Calculated properties

With WC, we obtain for 4H-SiC (P6₃mc) (initial symmetry P63mc) (remark: doubtful: it includes the strain energy of another functional's geometry) a ΔE relative to P3m1 of -0.85 meV/atom.